{"formula": "non-crystalline InGaZnO4", "case": "Ga atom (neighbours O at 1.83, 1.85, 1.90 and 1.90 Å; nearest metal Zn at 3.01 Å; 4.36 Å from the defect) at an O vacancy (charge +1; the missing O was bonded to 2 In, 1 Ga and 1 Zn; nearest metals In at 2.0 Å, Zn at 2.2 Å, Ga at 2.3 Å, In at 2.8 Å and Zn at 3.2 Å)", "xc": "LAK on r2SCAN geometries", "remark": "not checked against measurements; a learned potential made the glass; it may ionize in a larger cell; the isotropic part lacks core polarization; this form is never the stable one in HSE06", "⁶⁹Ga isotropic HFC constant [MHz]": 132, "⁶⁹Ga principal hyperfine coupling (smallest in magnitude) [MHz]": 128, "intermediate-magnitude principal component of the gallium-69 hyperfine interaction [MHz]": 128, "⁶⁹Ga HFC tensor principal value of greatest magnitude [MHz]": 140}
{"formula": "non-crystalline Ga2O3", "case": "Ga atom (neighbours O at 1.84, 1.85 and 1.86 Å; nearest metal Ga at 2.94 Å; 1.66 Å from the defect) with the most spin in its sphere at an O vacancy (charge +1; the missing O was bonded to 3 Ga; nearest metals Ga at 1.7 Å, Ga at 1.8 Å, Ga at 2.1 Å, Ga at 3.1 Å and Ga at 3.1 Å)", "xc": "HSE06 on r2SCAN geometries", "remark": "not checked against measurements; a learned potential made the glass; this method's Ga and In couplings were 30 to 70% too small in two measured radicals; the isotropic part lacks core polarization; this form is never the stable one in HSE06", "⁶⁹Ga isotropic HFC constant [MHz]": 2500, "⁶⁹Ga principal hyperfine coupling (smallest in magnitude) [MHz]": 2426, "intermediate-magnitude principal component of the gallium-69 hyperfine interaction [MHz]": 2427, "⁶⁹Ga HFC tensor principal value of greatest magnitude [MHz]": 2648}